Simulation summary

We ran PBEsol on Dy₂CuGa (P4/mmm) (-0.75% axial strain in the [001] direction) (remark: not the ground state) and found that its net magnetization is 2.35 Bohr magnetons per atom.

We ran HSE06 on UBi (Fm-3m) and found that its net magnetization is 1.49 Bohr magnetons per atom.

When MoNi₇ (Fm3̄m) (ε_biax = -4.5% in the (001) plane, all other strains zero) is calculated with PBEsol, the net magnetization is 0.02 Bohr magnetons per atom.

We ran HSE06 on Fe₁₄AlSn (Cmmm) (-1% (010) biaxial strain) and found that its net magnetization is 2.36 Bohr magnetons per atom.